First-principles data

crystal & space group & case & theory & remark & change in the relaxed work of separation per He atom (its segregation energy from the crystal to the new surface, negative if it embrittles) [eV] & relative change in the relaxed work of separation (from the pure crystal's) [%] & relaxed work of separation (both faces together) [J/m²] \\
\hline
Co & P6$_3$/mmc & (0001) cleavage with He occupying interstitial sites on the fracture plane, He coverage 4.78 atoms nm⁻² or 1 per 4 primitive 1×1 cells, no net cell charge, cleavage through a 1.98 Å interlayer gap & RPBE on rescaled PBEsol geometries & not checked against measurements & -4.92 & -94.6 & 0.204 \\